Simulation summary

[B1WC] CaGeO3 perovskite (space group Pnma), Se substituting for O (4-fold site), 1 in 24: computed widest gap near the Fermi level = 2.493 eV, computed gap between filled and empty levels = 2.493 eV
[DFT (r2SCAN)] Cd2HgSe2Te (space group Cm), P_Se (site 3 of 4), substituted fraction x = 1/12: computed widest gap near the Fermi level = 0.415 eV, computed gap between filled and empty levels = 0.000 eV
[WC] Ag3AsS4 (space group Pmn21) (remark: doubtful): computed widest gap near the Fermi level = 0.659 eV
[r²SCANh] Cu2GeTe4Zn (space group I-4), Mn_Zn, substituted fraction x = 1/4: computed widest gap near the Fermi level = 0.568 eV, computed gap between filled and empty levels = 0.568 eV, net spin moment of the cell = 5 μB, largest spin moment on one atom = 4.523 μB
[r²SCAN0+SOC] Al3Ga2In2N7 (space group R3m): computed widest gap near the Fermi level = 3.008 eV, computed gap between filled and empty levels = 3.008 eV
[hybrid DFT (HSE06)] B-Nb2O5, H_O (next to 3 Nb), substituted fraction x = 1/20: computed widest gap near the Fermi level = 2.651 eV, computed gap between filled and empty levels = 1.190 eV, net spin moment of the cell = 1 μB, largest spin moment on one atom = 0.410 μB [experiment: undoped Nb2O5 (U3O8 type): band gap = 3.3 eV]
[HISS] In7RuSb8 (space group Fmm2), two solute atoms near each other (remark: doubtful): computed widest gap near the Fermi level = 0.792 eV, computed gap between filled and empty levels = 0.792 eV
[mBJ] Tl5Se2I (space group I4/mcm): computed widest gap near the Fermi level = 1.290 eV, computed gap between filled and empty levels = 1.290 eV
[DFT (r2SCAN)] InP, Ti_In, substituted fraction x = 1/16 (remark: doubtful: the run may have ended in a false, metastable or unconverged electronic or spin state): computed widest gap near the Fermi level = 1.009 eV, computed gap between filled and empty levels = 0.000 eV [experiment: undoped InP (sphalerite, F-43m): band gap = 1.3 eV]
[evGW@r²SCAN] anorpiment (As2S3): computed widest gap near the Fermi level = 2.938 eV, computed gap between filled and empty levels = 2.938 eV [experiment: As2S3 (amorphous): optical gap = 2.34 eV (optical absorption)]
[hybrid DFT (HSE06)] Ga7Te10 (space group R32), Cd_Te (site 1 of 5), substituted fraction x = 1/20: computed widest gap near the Fermi level = 0.697 eV, computed gap between filled and empty levels = 0.000 eV
[DD-RSH-CAM] wolframite-type InVO4 (space group P2/c), Zr substituting for V, 1 in 4: computed widest gap near the Fermi level = 2.747 eV, computed gap between filled and empty levels = 2.747 eV, net spin moment of the cell = 1 μB, largest spin moment on one atom = 0.534 μB
[hybrid DFT (HSE06)] Ba2CuO6W (space group I4/mmm), neutral V_O (5-fold site), 30-site supercell: computed widest gap near the Fermi level = 0.443 eV, computed gap between filled and empty levels = 0.000 eV, net spin moment of the cell = 1 μB, largest spin moment on one atom = 0.369 μB
[CAM-B3LYP] BaO3Ti (space group C2221), Pd_Ti (site 1 of 2), substituted fraction x = 1/6: computed widest gap near the Fermi level = 6.133 eV, computed gap between filled and empty levels = 6.133 eV [experiment: BaO3Ti (P4mm): band gap = 3.3 eV (n-type)]
[TASK] Ba2S4Si (space group P21/m), neutral V_Ba (8-fold site), 28-site supercell (remark: doubtful: the moment doesn't fit the electron count, so bands are partly filled on this k-mesh): computed widest gap near the Fermi level = 4.592 eV, computed gap between filled and empty levels = 0.000 eV
[hybrid DFT (HSE06)] alpha-La2O9W2, P_O (site 7 of 9), substituted fraction x = 1/18: computed widest gap near the Fermi level = 2.149 eV, computed gap between filled and empty levels = 2.149 eV, net spin moment of the cell = 1 μB, largest spin moment on one atom = 0.446 μB
[hybrid DFT (HSE06)] ScTe2Tl (space group R-3m): computed widest gap near the Fermi level = 0.661 eV, computed gap between filled and empty levels = 0.661 eV
[DFT (r2SCAN)] AlNb2O8Sc (space group Cm), neutral V_O (site 8 of 8), 36-site supercell: computed widest gap near the Fermi level = 2.736 eV, computed gap between filled and empty levels = 1.036 eV
[r²SCAN0] Pb4S3Te (space group Cmmm), As substituting for S (site 2 of 2), 1 in 12: computed widest gap near the Fermi level = 0.688 eV, computed gap between filled and empty levels = 0.000 eV
[hybrid DFT (HSE06)] AuCsSSe2 (space group C2/c), neutral V_S, 30-site supercell: computed widest gap near the Fermi level = 2.091 eV, computed gap between filled and empty levels = 2.091 eV
[hybrid DFT (HSE06)] Br6SrTh, S_Br (next to 2 Th) in a sheet, substituted fraction x = 1/24: computed widest gap near the Fermi level = 2.039 eV, computed gap between filled and empty levels = 1.624 eV, net spin moment of the cell = 1 μB, largest spin moment on one atom = 0.717 μB
[HSE12] BC4CuN4 (space group P-43m), Sb_C, substituted fraction x = 1/16 (remark: doubtful: a hybrid seldom loses a moment, so this one has probably kept a false state from its start): computed widest gap near the Fermi level = 1.886 eV, computed gap between filled and empty levels = 0.000 eV, net spin moment of the cell = 0.000 μB, largest spin moment on one atom = 0.002 μB
[DFT-PBEsol] O5PTa (space group P4/nmm), Ge_P, substituted fraction x = 1/8: computed widest gap near the Fermi level = 3.741 eV, computed gap between filled and empty levels = 0.000 eV
[GW (G0W0@PBEsol)] H4Li3Rh (space group Cmcm): computed widest gap near the Fermi level = 0.404 eV, computed gap between filled and empty levels = 0.404 eV